At the r²SCAN shifted to the HSE06 gap level, triclinic RbCuS₂O₈ in P-1, triclinic shows a calculated onset above band gap of 0.03 eV, an onset of direct absorption at 10 per μm of 2.29 eV, a direct absorption at 589 nm of 0.00 per μm and an efficiency of an ideal solar cell 0.5 μm thick by direct absorption of 18.3 %.